| compound | symmetry | method | result |
|---|---|---|---|
| AgPd | I41/amd | r2SCAN | bare intraband plasma frequency ħω_p 4.83 eV; smallest principal Drude plasma energy ħω_p 4.64 eV; quasi-static Q_LSPR (−ε_1/ε_2) at 633 nm 0.36; solar absorptance of an opaque sample 39 %; visible light transmittance of a 10 nm film 26 %; width of the hyperbolic frequency range 0.00 eV |
| AuBi3Pd4Sr2 | P-4m2 | r2SCAN+rVV10 | bare intraband plasma frequency ħω_p 4.17 eV; smallest principal Drude plasma energy ħω_p 2.83 eV; first (lowest) plasmon energy 10.89 eV; quasi-static Q_LSPR (−ε_1/ε_2) at 633 nm 0.25; solar absorptance of an opaque sample 43 %; visible light transmittance of a 10 nm film 39 % |
| Ag2BaMg3 | C2/m | r2SCAN | bare intraband plasma frequency ħω_p 4.10 eV; smallest principal Drude plasma energy ħω_p 2.72 eV; first (lowest) plasmon energy 8.43 eV; quasi-static Q_LSPR (−ε_1/ε_2) at 633 nm 1.4; solar absorptance of an opaque sample 23 %; visible light transmittance of a 10 nm film 38 % |
| YMgInAl | Pmmm | r2SCAN | bare intraband plasma frequency ħω_p 5.05 eV; smallest principal Drude plasma energy ħω_p 4.93 eV; first (lowest) plasmon energy 12.95 eV; quasi-static Q_LSPR (−ε_1/ε_2) at 633 nm 0.00; solar absorptance of an opaque sample 40 %; visible light transmittance of a 10 nm film 15 % |
| Zr5Ge2As | I4/mcm | r2SCAN | bare intraband plasma frequency ħω_p 2.62 eV; smallest principal Drude plasma energy ħω_p 1.84 eV; first (lowest) plasmon energy 17.72 eV; solar absorptance of an opaque sample 48 %; visible light transmittance of a 10 nm film 29 %; width of the hyperbolic frequency range 0.00 eV |
| LaZrIn2 | P4/mmm | r2SCAN | bare intraband plasma frequency ħω_p 4.26 eV; smallest principal Drude plasma energy ħω_p 3.03 eV; first (lowest) plasmon energy 12.68 eV; quasi-static Q_LSPR (−ε_1/ε_2) at 633 nm 0.04; solar absorptance of an opaque sample 43 %; visible light transmittance of a 10 nm film 23 % |
| TlCuSbSe3 | P21/m | r2SCAN+rVV10 | bare intraband plasma frequency ħω_p 2.15 eV; smallest principal Drude plasma energy ħω_p 1.27 eV; first (lowest) plasmon energy 15.18 eV; solar absorptance of an opaque sample 61 %; visible light transmittance of a 10 nm film 33 %; width of the hyperbolic frequency range 0.00 eV |
| Cu2RhSn4 | R-3m | r2SCAN | bare intraband plasma frequency ħω_p 6.43 eV; smallest principal Drude plasma energy ħω_p 5.45 eV; first (lowest) plasmon energy 14.61 eV; quasi-static Q_LSPR (−ε_1/ε_2) at 633 nm 0.28; solar absorptance of an opaque sample 32 %; visible light transmittance of a 10 nm film 17 % |
| B7Fe2 | Pbam | r2SCAN | bare intraband plasma frequency ħω_p 1.43 eV; smallest principal Drude plasma energy ħω_p 1.00 eV; solar absorptance of an opaque sample 51 %; visible light transmittance of a 10 nm film 26 %; width of the hyperbolic frequency range 0.00 eV; interband ε_2 averaged over 800–2500 nm 28 |
| Bi2Ca3In3Sn | P-62m | r2SCAN+rVV10 | bare intraband plasma frequency ħω_p 4.16 eV; smallest principal Drude plasma energy ħω_p 3.17 eV; first (lowest) plasmon energy 11.26 eV; solar absorptance of an opaque sample 41 %; visible light transmittance of a 10 nm film 23 %; width of the hyperbolic frequency range 0.00 eV |
| HfMgPt4Si2 | Amm2 | r2SCAN | bare intraband plasma frequency ħω_p 3.61 eV; smallest principal Drude plasma energy ħω_p 2.62 eV; first (lowest) plasmon energy 19.46 eV; solar absorptance of an opaque sample 51 %; visible light transmittance of a 10 nm film 26 %; width of the hyperbolic frequency range 0.00 eV |
| Cu4Sc3Zn2 | C2/m | r2SCAN | bare intraband plasma frequency ħω_p 3.93 eV; smallest principal Drude plasma energy ħω_p 3.14 eV; first (lowest) plasmon energy 13.05 eV; quasi-static Q_LSPR (−ε_1/ε_2) at 633 nm 0.87; solar absorptance of an opaque sample 33 %; visible light transmittance of a 10 nm film 38 % |
| Pt2AuAl2 | P4/mbm | r2SCAN | bare intraband plasma frequency ħω_p 5.47 eV; smallest principal Drude plasma energy ħω_p 4.83 eV; first (lowest) plasmon energy 17.41 eV; solar absorptance of an opaque sample 41 %; visible light transmittance of a 10 nm film 22 %; width of the hyperbolic frequency range 0.00 eV |
| URh2B2C | I4/mmm | r2SCAN | bare intraband plasma frequency ħω_p 2.98 eV; solar absorptance of an opaque sample 44 %; visible light transmittance of a 10 nm film 20 %; interband ε_2 averaged over 800–2500 nm 34 |
| TiNi9Ga2 | P4/mmm | r2SCAN | bare intraband plasma frequency ħω_p 2.83 eV; smallest principal Drude plasma energy ħω_p 2.43 eV; first (lowest) plasmon energy 15.37 eV; quasi-static Q_LSPR (−ε_1/ε_2) at 633 nm 0.49; solar absorptance of an opaque sample 34 %; visible light transmittance of a 10 nm film 17 % |
| CrGeIr2 | I4/mmm | r2SCAN | bare intraband plasma frequency ħω_p 2.67 eV; smallest principal Drude plasma energy ħω_p 2.46 eV; first (lowest) plasmon energy 23.10 eV; solar absorptance of an opaque sample 43 %; visible light transmittance of a 10 nm film 12 %; width of the hyperbolic frequency range 0.00 eV |